First-principles data

## HfZr3N4 in Pm-3m
WC results
remark: doubtful: it includes the strain energy of another functional's geometry
formation energy referenced to the Fm3̄m phases of ZrN and HfN: -1.603 meV atom⁻¹